When tetragonal manganese iron germanide (Mn2FeGe) (P4/mmm, no. 123) is calculated with r2SCAN, the energy lowering from the most stable collinear to a non-collinear spin structure is 36.7 meV per magnetic atom, the stabilisation energy of non-collinear magnetic order at fixed crystal structure is 46.0 meV per magnetic atom, the E(lowest coplanar or collinear) − E(noncoplanar) is 0.0 meV per magnetic atom, the stabilisation energy of the lowest-energy order found (collinear or non-collinear) with respect to the candidate's own magnetic order is 36.7 meV per magnetic atom, the angle between the nearest non-collinear spins is 69 ° and the net moment per magnetic atom from an unconstrained noncollinear calculation is 1.59 μ_B.
When cubic manganese molybdenum nitride (Mn3MoN4) (P-43m, no. 215) is calculated with r2SCAN, the energy lowering from the most stable collinear to a non-collinear spin structure is 24.7 meV per magnetic atom, the stabilisation energy of non-collinear magnetic order at fixed crystal structure is 24.5 meV per magnetic atom, the E(lowest coplanar or collinear) − E(noncoplanar) is 0.0 meV per magnetic atom, the stabilisation energy of the lowest-energy order found (collinear or non-collinear) with respect to the candidate's own magnetic order is 37.1 meV per magnetic atom, the angle between the nearest non-collinear spins is 135 ° and the net moment per magnetic atom from an unconstrained noncollinear calculation is 0.00 μ_B.
We ran r2SCAN+U on epsilon-Fe2O3 and found that its energy lowering from the most stable collinear to a non-collinear spin structure is 1.5 meV per magnetic atom, its stabilisation energy of non-collinear magnetic order at fixed crystal structure is 0.9 meV per magnetic atom, its E(lowest coplanar or collinear) − E(noncoplanar) is 0.0 meV per magnetic atom, its stabilisation energy of the lowest-energy order found (collinear or non-collinear) with respect to the candidate's own magnetic order is 1.5 meV per magnetic atom, its angle between the nearest non-collinear spins is 16 ° and its net moment per magnetic atom from an unconstrained noncollinear calculation is 0.27 μ_B.
When hexagonal intermetallic Mn3Ni (P63/mmc, no. 194) is calculated with r2SCAN, the energy lowering from the most stable collinear to a non-collinear spin structure is 19.7 meV per magnetic atom, the stabilisation energy of non-collinear magnetic order at fixed crystal structure is 31.1 meV per magnetic atom, the E(lowest coplanar or collinear) − E(noncoplanar) is 0.0 meV per magnetic atom, the stabilisation energy of the lowest-energy order found (collinear or non-collinear) with respect to the candidate's own magnetic order is 19.7 meV per magnetic atom, the angle between the nearest non-collinear spins is 120 ° and the net moment per magnetic atom from an unconstrained noncollinear calculation is 0.00 μ_B.
We ran r2SCAN+U on tetragonal iron molybdenum oxide (Fe4Mo3O14) (P42/mcm, no. 132) and found that its energy lowering from the most stable collinear to a non-collinear spin structure is 5.0 meV per magnetic atom, its stabilisation energy of non-collinear magnetic order at fixed crystal structure is 7.2 meV per magnetic atom, its E(lowest coplanar or collinear) − E(noncoplanar) is 0.0 meV per magnetic atom, its stabilisation energy of the lowest-energy order found (collinear or non-collinear) with respect to the candidate's own magnetic order is 5.0 meV per magnetic atom, its angle between the nearest non-collinear spins is 107 ° and its net moment per magnetic atom from an unconstrained noncollinear calculation is 1.01 μ_B.
When trigonal Na9Li4Fe3Zr3Ti5O27 (P3, no. 143) is calculated with r2SCAN, the energy lowering from the most stable collinear to a non-collinear spin structure is 20.4 meV per magnetic atom, the stabilisation energy of non-collinear magnetic order at fixed crystal structure is 30.9 meV per magnetic atom, the E(lowest coplanar or collinear) − E(noncoplanar) is 0.0 meV per magnetic atom, the stabilisation energy of the lowest-energy order found (collinear or non-collinear) with respect to the candidate's own magnetic order is 20.4 meV per magnetic atom, the angle between the nearest non-collinear spins is 120 ° and the net moment per magnetic atom from an unconstrained noncollinear calculation is 0.00 μ_B.
When trigonal manganese hafnium nitride (MnHfN2) (P3m1, no. 156) is calculated with r2SCAN+U, the energy lowering from the most stable collinear to a non-collinear spin structure is 20.1 meV per magnetic atom, the stabilisation energy of non-collinear magnetic order at fixed crystal structure is 25.7 meV per magnetic atom, the E(lowest coplanar or collinear) − E(noncoplanar) is 0.0 meV per magnetic atom, the stabilisation energy of the lowest-energy order found (collinear or non-collinear) with respect to the candidate's own magnetic order is 20.1 meV per magnetic atom, the angle between the nearest non-collinear spins is 120 ° and the net moment per magnetic atom from an unconstrained noncollinear calculation is 0.00 μ_B.